crystal; space group; system; theory; remark; result
HgHBr; P1; -; HSE06+D3(BJ); -; minimum optical phonon frequency ω_min at the Γ point (imaginary modes negative) -31.28 cm^-1
Cu3Zn2Al; Cmmm; on the lattice of Au3Zn2Al; DFT-PBEsol; -; minimum optical phonon frequency ω_min at the Γ point (imaginary modes negative) -26.32 cm^-1
In₂ZnGeO₆; R3̄; -; PET-OMat-S+D3(BJ) (machine-learned potential); -; "minimum optical phonon frequency ω_min at the Γ point (imaginary modes negative) 105.5 cm^-1; orientation-averaged phonon thermal conductivity at room temperature 2.928 W/m-K; lattice thermal conductivity κ_⊥ (normal to c) at room temperature 3.022 W/m-K; phonon thermal conductivity along the c-axis at room temperature 2.740 W/m-K; Tr(κ_L)/3 at room temperature with zero isotopic mass variance 2.934 W/m-K"
NiLaO₂; P4/mmm; ε_biax = -1% in the (100) plane; DFT-HSE06; doubtful; minimum optical phonon frequency ω_min at the Γ point (imaginary modes negative) -134.9 cm^-1
Ba2MgS2Br2; I4/mmm; +2% biaxial strain in the (100) plane, other dimensions held; DFT-PBEsol; -; "minimum optical phonon frequency ω_min at the Γ point (imaginary modes negative) 39.13 cm^-1; average electronic part of the relative permittivity 4.360; orientationally averaged refractive index in the long-wavelength limit 2.088"
BaGaAs; P3m1; on the lattice of BaGaSb; DFT-PBEsol; -; minimum optical phonon frequency ω_min at the Γ point (imaginary modes negative) 87.37 cm^-1
TiAgCu4; F-43m; +1.5% shear strain between [001] and [110]; DFT-PBEsol; -; minimum optical phonon frequency ω_min at the Γ point (imaginary modes negative) 94.08 cm^-1
GaScN₂; Cm; uniaxial [010] strain of +2%; PET-OMAD-S (machine-learned potential); -; minimum optical phonon frequency ω_min at the Γ point (imaginary modes negative) 134.8 cm^-1
CuScSi; P6₃/mmc; (0001) biaxial strain, ε_∥ = +1.6%, ε_⊥ = 0; PET-MAD-S 1.6 (machine-learned potential); -; minimum optical phonon frequency ω_min at the Γ point (imaginary modes negative) -118.9 cm^-1
Ti₂SnO; Cmmm; -; DFT-PBEsol; -; minimum optical phonon frequency ω_min at the Γ point (imaginary modes negative) 95.23 cm^-1
Ta2AlC MAX phase; P63/mmc; -3% biaxial strain in the (11-20) plane; DFT-HSE06; -; minimum optical phonon frequency ω_min at the Γ point (imaginary modes negative) 72.31 cm^-1
beta-magnesium silicide; -; ε_biax = +1.5% in the (110) plane; DFT-PBEsol; -; minimum optical phonon frequency ω_min at the Γ point (imaginary modes negative) 246.2 cm^-1
SnTaV₂; Cmcm; -; DFT-PBEsol; -; minimum optical phonon frequency ω_min at the Γ point (imaginary modes negative) 89.09 cm^-1
Zn₅S₂Se₃; I4̄m2; -; DFT-r2SCAN; -; "minimum optical phonon frequency ω_min at the Γ point (imaginary modes negative) 56.87 cm^-1; orientation-averaged phonon thermal conductivity at room temperature 14.87 W/m-K; lattice thermal conductivity κ_⊥ (normal to c) at room temperature 16.56 W/m-K; Tr(κ_L)/3 at room temperature with zero isotopic mass variance 15.53 W/m-K"
ScInN2; P4/nmm; -; DFT-PBEsol; -; minimum optical phonon frequency ω_min at the Γ point (imaginary modes negative) 114.9 cm^-1
Cd₃MgS₄; R3m; ε_biax = -3% in the (101̄0) plane; DFT-r2SCAN; -; minimum optical phonon frequency ω_min at the Γ point (imaginary modes negative) 30.44 cm^-1
Rb₂SF₄Br₂; I4/mmm; -; SevenNet-l3i5 (machine-learned potential); -; minimum optical phonon frequency ω_min at the Γ point (imaginary modes negative) 12.36 cm^-1
Cu₂BeCl₄; I4̄2m; pressure: 8 GPa; PET-OMat-S (machine-learned potential); -; minimum optical phonon frequency ω_min at the Γ point (imaginary modes negative) 48.42 cm^-1
Sn₄SSe₃; R3̄m; uniaxial [11̄00] strain of -3.6%; DFT-PBEsol; -; minimum optical phonon frequency ω_min at the Γ point (imaginary modes negative) 33.21 cm^-1
Bi2GeS; I-42d; -; DFT-PBEsol; -; minimum optical phonon frequency ω_min at the Γ point (imaginary modes negative) -80.20 cm^-1
CdPd; Pnma; -; PET-MAD-S 1.6 (machine-learned potential); -; minimum optical phonon frequency ω_min at the Γ point (imaginary modes negative) 50.09 cm^-1
BiBa₄AsO₈; Cmmm; -; DFT-PBEsol; -; minimum optical phonon frequency ω_min at the Γ point (imaginary modes negative) -56.38 cm^-1
InGaAl2N4; Cm; -; DFT-r2SCAN; -; "minimum optical phonon frequency ω_min at the Γ point (imaginary modes negative) 118.8 cm^-1; average electronic part of the relative permittivity 5.222; orientationally averaged refractive index in the long-wavelength limit 2.285"
MoSnS₄; Pm; -; HSE06+D3(BJ); -; minimum optical phonon frequency ω_min at the Γ point (imaginary modes negative) 52.05 cm^-1